Simulation summary

Crystal  Space group  System  Functional  Remark  Result
amorphous SiO2 with 4.1 OH per nm²  -  etch step (*O)2Si(OH)2 + HF(g) + H2O(g) → (*O)2SiF(OH) + H2O(g) + H2O(g) (HF replacing OH, with H2O as the proton's relay), at a site where one Si atom starts bonded to O at 1.60, O at 1.63, O at 1.64, O at 1.64 Å, 1.45 nm² cell  transition-state theory on ωB97M-V//r²SCAN+rVV10  r2SCAN+rVV10 missed its lab check on barriers; one patch of a glass that a learned potential made; one site of one small amorphous model; the products lie above the transition state; the surface is metastable, as it has a lower form  log10 of the rate constant (s⁻¹) from the adsorbed state at 25 °C 0.2; log10 of the rate constant (s⁻¹) from the adsorbed state at 250 °C 4.8; log10 of the rate constant (s⁻¹) from the adsorbed state at 600 °C 7.3
fragmentation of gaseous ZnCl(OH)⁺ to Zn(OH)⁺ and a neutral Cl atom  -  -  ωB97M-V//ωB97X-D3(BJ)  not checked against measurements  dissociation energy D_0 2.05 eV
SiH₂N(CH₃)₂_ads → SiHN(CH₃)₂_ads + H_ads on silicon-terminated Mo₃Si(110)  -  -  harmonic transition-state theory on rev-vdW-DF2  this method missed its lab check on barriers  200 °C forward rate constant, log10(k/s⁻¹) 9.4; 300 °C forward rate constant, log10(k/s⁻¹) 10.1; 400 °C forward rate constant, log10(k/s⁻¹) 10.6
gas-phase ligand exchange Ni(CH2CHCH2)Cp + AlCl3 → NiCpCl + Al(CH2CHCH2)Cl2  -  -  PW6B95-D3(BJ)//ωB97X-D3(BJ)  not checked against measurements  298 K reaction enthalpy 56.5 kJ/mol
cobalt disilicide (CoSi₂)  No. 225  free-standing (110) slab, 0.75 nm thick,, 4-atomic-layer slab, ordered O adsorption on the top side at a coverage of 5 × 10¹⁴ atoms/cm²  PBEsol on rescaled r²SCAN geometries  this method missed its lab check on elements' work functions  mean work function φ (upper and lower surfaces) 5.23 eV
monoclinic (P21/c) ZrO2 with Y on 6.25% of the cation sites, Ge on 3.12% of the cation sites and compensating vacancies on 1.56% of the O sites  -  stress-free, one quasi-random Zr29Y2GeO63 cell  r²SCAN  not checked against measurements  shortest cell edge in the pseudocubic setting 5.183 Å; intermediate pseudo-cubic cell parameter 5.226 Å; largest of the three pseudocubic cell lengths 5.350 Å
gaseous Mg(OH)⁻  -  singlet, anion of: hydroxomagnesium  ωB97X-D3(BJ)  -  ZPE 0.296 eV
cerium-doped HfO₂ in the polar Pca2_1 phase, Ce on 18.8% of cation sites  -  no applied stress, random alloy modelled by one Hf₂₆Ce₆O₆₄ SQS, single-domain, axis convention: 1 the longest axis, 3 parallel to P on the fluorite-referenced branch  r²SCAN  not checked against measurements  second-order elastic constant C11 337 GPa; second-order elastic constant C22 392 GPa; second-order elastic constant C33 385 GPa; second-order elastic constant C23 140 GPa; second-order elastic constant C13 113 GPa; second-order elastic constant C12 142 GPa
gas-phase dissociative electron attachment e⁻ + GaMe(OSiMe3) → GaMe + OSiMe3⁻  -  -  r²SCAN-D4//ωB97X-D3(BJ)  not checked against measurements  0 K thermochemical threshold energy 0.38 eV
zinc-blende GaSb  F-43m  Ge on Ga's site, charge +1, no free-carrier scattering  HSE06 (partly with r²SCAN force constants) + T-matrix and Boltzmann transport  the same calculation in r2SCAN missed its lab check on dopants that give free carriers; the defect's scattering is probably a little low; the change in the bonds probably reaches beyond the atoms calculated  defect density required to reduce the lattice thermal conductivity by 10% at room temperature 2.1e+20 per cm³
zinc-blende SiGe  F-43m  C on Si's site next to a vacancy of Si, an ordered alloy, charge +1, spin 1/2, about Cs symmetry, nucleus: Si with 4 Ge at 2.39 to 2.47 Å, 2.47 Å from the atom with the most spin, mean of 2 alike  r²SCAN on HSE06 geometries  sensitive to the k-mesh  local spin population from Voronoi analysis 0.035 electrons
dissociation step *CH₂CH(C)O → *CH₂CHO + *C on the (321) facet of Mo  -  -  harmonic transition-state theory on RPBE//rev-vdW-DF2  -  200 °C forward rate constant, log10(k/s⁻¹) 8.0; 300 °C forward rate constant, log10(k/s⁻¹) 8.9; 400 °C forward rate constant, log10(k/s⁻¹) 9.6; log10(k_rev/s⁻¹) at 300 °C, per site at unit coverages 7.6
2H-MoS₂ (P63/mmc) with a substitutional Nb_Mo density of 7.7×10²⁰ cm⁻³ (4.17% of the Mo sublattice)  -  layered bulk crystal, periodic neutral dopants, pristine r2SCAN+rVV10 cell, no SOC  TASK on r²SCAN+rVV10 geometries  the same calculation in HSE06 missed its lab check  hole effective mass from the plasma frequency (undoped host in jellium, same p) 0.824 m_e; unscreened plasma energy of the pristine host with as many holes and a uniform compensating background charge 1.13 eV
wurtzite GaN  P63mc  Ge on Ga's site next to a vacancy of N, in its lowest form at each charge  r²SCAN  not checked against measurements  relaxation volume for q = +1, E_F at the VBM -0.4 Å^3; defect relaxation volume in charge state +1 at E_F = E_CBM 5.3 Å^3; change in formation energy per unit tensile biaxial strain in the (001) plane for charge state +1 with the Fermi level at the valence band maximum 96 meV/%; strain derivative of the defect formation energy under uniaxial tension along [100], charge state +1, Fermi level at the VBM 32 meV/%
amorphous In-Ga-Zn oxide (In:Ga:Zn = 5:1:6)  -  Zn atom (neighbours O at 1.89, 1.91, 1.96 and 2.13 Å; nearest metal Zn at 2.74 Å; 2.26 Å from the defect) at interstitial H (charge +1; as a hydroxyl; nearest metals Zn at 2.2 Å, Zn at 2.3 Å, Zn at 2.4 Å, In at 2.8 Å and In at 2.9 Å)  HSE06 on r²SCAN geometries  such values missed their lab check; a learned potential made the glass  ⁶⁷Zn quadrupole coupling C_Q (eQV_zz/h) 28.5 MHz; quadrupolar asymmetry parameter η_Q 0.75
2×1-reconstructed Si(100) slab with both atoms of every dimer singly H-terminated  -  Hf atom (in C9H24HfN3; bonded to 3 N, and to Si of the surface) of the adsorbed product of the step Si-H* + Hf(NEtMe)4 → Si-Hf(NEtMe)3* + HNEtMe, adsorbate coverage of 0.85 per nm²  r²SCAN on r²SCAN+rVV10 geometries  the product may have lower forms  net Bader charge of the hafnium atom in the ground state 2.15 e; Bader atomic charge q(Hf) in the core-hole final state, hole charge counted 1.99 e; extra electrons in the adsorbate's Bader volumes with the core hole relative to the ground state (overestimate of charge transfer) 0.43